Simulation summary

| compound | space group | system | functional | remark | formation energy E_f [eV] |
|---|---|---|---|---|---|
| NiO (nickel oxide) | #166 | neutral Ni monovacancy, 28-atom cell, O-rich growth conditions | DFT-PBEsol | doubtful | -1.4 |
| 1T-titanium diselenide | - | neutral native Ti interstitial, 27-atom cell, Ti-rich growth conditions | MACE-MPA-0 (machine-learned potential) | doubtful: it includes the strain energy of another functional's geometry | -1.8 |
| Al6 Pt6 W1 | #8 | neutral Al monovacancy (site 4 of 4), pure-element reservoirs, 26-atom supercell | LAK | doubtful: it includes the strain energy of another functional's geometry | 2.0 |
| ZrGeO₄ (zirconium germanate) | #65 | neutral Ge monovacancy, pure-element reservoirs, 24-atom supercell | DFT-PBEsol | - | 10.4 |
| I1 Ir2 La2 | #194 | neutral antisite La on the Ir sublattice, pure-element reservoirs, 30-atom supercell | PET-OMat-S (machine-learned potential) | - | 2.2 |
| ZrSiO₄ (zirconium silicate) | #141 | neutral Si monovacancy, pure-element reservoirs, 36-atom supercell | DFT-PBEsol | - | 15.3 |
| MoW3S8 | Imm2 | neutral W vacancy (site 1 of 2), 24-atom cell, from the pure elements | r²SCAN+D3(BJ)-ATM | doubtful: it includes the strain energy of another functional's geometry | 6.8 |
| La1 O6 Y3 | #156 | neutral Y monovacancy (site 2 of 3), pure-element reservoirs, 30-atom supercell | r²SCAN+rVV10 | - | 14.3 |
| Cd1 Ni1 Ti1 | #189 | neutral Ni monovacancy (next to 3 Cd, 2 Ni and 6 Ti), pure-element reservoirs, 27-atom supercell | DFT (r2SCAN) | doubtful: it includes the strain energy of another functional's geometry | 1.8 |
| Ba₂CaWO₆ (barium calcium tungstate) | #87 | neutral antisite Ba on the Ca sublattice, pure-element reservoirs, 40-atom supercell | DFT-PBE | doubtful: it includes the strain energy of another functional's geometry | 3.2 |
| theta-alumina | - | neutral O monovacancy (site 3 of 3), 30-atom cell, O-rich growth conditions | DFT-PBEsol | - | 6.7 |
| rutile GeO2 | P42/mnm | neutral Ge vacancy, 24-atom cell, O-rich | DFT-PBE | doubtful | 6.0 |